{"formula": "tetragonal RhCu2Al3", "sg": "P4/mmm, #123", "case": "substitutional Si on the Al site (Si_{Al}) (next to 6 Al, 4 Cu and 4 Rh), 1-in-12 replacement", "xc": "PBEsol", "energy of substitution [eV]": 0.8}
{"formula": "triclinic NaH4O2I", "sg": "P-1, #2", "case": "substitutional Cl on the I site (Cl_{I}), 1-in-6 replacement", "xc": "PET-OMat-S (machine-learned potential)", "energy of substitution [eV]": -0.9}
{"formula": "TiTa2C2", "sg": "C2/c", "case": "B substituting for C, 1 in 12", "xc": "r2SCAN", "energy of substitution [eV]": 0.8}
{"formula": "trigonal MgPb3Sn2S6", "sg": "P3m1, #156", "case": "substitutional Cl on the S site (Cl_{S}) (site 6 of 6), 1-in-18 replacement", "xc": "r2SCAN", "remark": "doubtful: the cells may differ in a second way, such as a distortion that only some of them made, so their differences needn't come from the stated change", "energy of substitution [eV]": -0.2}
{"formula": "α-quartz GeO2", "sg": "P3121", "case": "Mo substituting for Ge, 1 in 9", "xc": "PBEsol", "energy of substitution [eV]": 1.4}
{"formula": "CaMnFeSi2", "sg": "I-4m2", "case": "Pt substituting for Fe, 1 in 5", "xc": "r2SCAN", "energy of substitution [eV]": -1.8}
{"formula": "Ca6Si2O", "sg": "P21/c", "case": "Ti substituting for Ca (site 1 of 3), 1 in 24", "xc": "r2SCAN", "energy of substitution [eV]": 1.5}
{"formula": "TiMoMn4", "sg": "F-43m", "case": "Nb substituting for Ti, 1 in 4", "xc": "PBEsol", "energy of substitution [eV]": 0.4}
{"formula": "monoclinic ordered Ge2.75Si0.25C", "sg": "Pm, #6", "case": "substitutional N on the C site (N_{C}) (site 1 of 4), 1-in-8 replacement", "xc": "optB86b-vdW", "remark": "doubtful: it includes the strain energy of another functional's geometry", "energy of substitution [eV]": -0.4}
{"formula": "2H-NbS2", "case": "substitutional Y on the Nb site (Y_{Nb}), 1-in-8 replacement", "xc": "PET-MAD-S 1.6 (machine-learned potential)", "remark": "doubtful: it includes the strain energy of another functional's geometry", "energy of substitution [eV]": -0.2}
{"formula": "TiMo2Si2C5", "sg": "R3m", "case": "V substituting for Ti, 1 in 4", "xc": "BEEF-vdW", "remark": "doubtful: it includes the strain energy of another functional's geometry", "energy of substitution [eV]": 0.4}
{"formula": "tetragonal Cu2ZnSnSe4", "sg": "I-42m, #121", "case": "substitutional Si on the Se site (Si_{Se}), 1-in-16 replacement", "xc": "HSE06", "remark": "doubtful: it includes the strain energy of another functional's geometry", "energy of substitution [eV]": 3.2}